Formula  Symmetry  Case  Theory  Remark  Surface energy [J/m2]
(105) Ta2Cr surface  No. 139  -  r²SCAN+rVV10  -  3.14
(10-12) YNbN2 surface  No. 194  -  r2SCAN meta-GGA  -  1.93
(221) MgZr3N surface  No. 221  -  r2SCAN meta-GGA  -  1.97
(221) Nb3Al2 surface  No. 127  -  r2SCAN meta-GGA  perhaps lowered by a distortion  2.47
ThAgSn2  P4/mmm  (211) surface  r2SCAN meta-GGA  -  0.89
(10-12) ScHf surface  No. 187  -  r2SCAN meta-GGA  -  1.69
(10-15) ordered MoTe0.5Se1.5 surface  No. 156  -  r²SCAN+rVV10  may be polar  0.99
BaCd  Cmcm  (010) surface  r²SCAN+rVV10  -  0.42
MgBeSn2P4  I-4  (102) surface  r2SCAN meta-GGA  -  0.89
(01-12) Ti3ON surface  No. 161  -  r2SCAN meta-GGA  -  2.00
Be4Te3Se  P-4m2  (100) surface  r²SCAN+rVV10  -  0.58
(10-10) SrGaAsO surface  No. 186  -  r2SCAN meta-GGA  -  0.66
WMoB  Fmmm  (100) surface  DFT (PBEsol)  -  3.31
SrAl4O7  C2/c  (100) surface  r2SCAN meta-GGA  -  1.24
(221) AuCu3-type YbSn3 surface  -  -  r2SCAN meta-GGA  -  0.59
Ni4Pd5  Immm  (001) surface  r²SCAN+rVV10  -  2.16
(0001) layered lithium chromium oxide surface  -  -  r²SCAN+U  may be polar  2.74
vanadium monoxide (VO)  No. 59  (101) slab  r2SCAN meta-GGA  -  1.40
(010) RhSnS surface  No. 14  -  r²SCAN+rVV10  -  1.35
(001) Mg2MnGa3 surface  No. 63  -  r2SCAN meta-GGA  -  0.97
(011) BaCuSiTe3 surface  No. 7  -  r2SCAN meta-GGA  -  0.23
(10-14) Pb2PoTe surface  No. 166  -  r²SCAN+rVV10  -  0.34
(010) SbS2 surface  No. 4  -  r²SCAN+rVV10  -  0.25
(110) LiAgGa2Te4 surface  No. 82  -  r2SCAN meta-GGA  -  0.31
(001) Cs2TiSe4 surface  No. 12  -  r²SCAN+rVV10  -  0.23
(100) TbNiGa4 surface  No. 63  NM calculation  r2SCAN meta-GGA  -  1.21
(31-1) ordered ZnSnSb0.5P1.5 surface  No. 5  -  r²SCAN+rVV10  may be polar  0.86
(010) ordered Mg0.75Hg0.25O surface  No. 8  -  r2SCAN meta-GGA  -  1.11
(010) perovskite cadmium hafnate surface  -  -  r2SCAN meta-GGA  -  1.27
(001) stannite-type CFTSe surface  -  -  r2SCAN meta-GGA  may be polar  0.83
(103) LaMg6Sn2 surface  No. 123  -  r2SCAN meta-GGA  -  0.72
Mg3Ag2Ga9  Immm  (112) surface  r2SCAN meta-GGA  -  0.69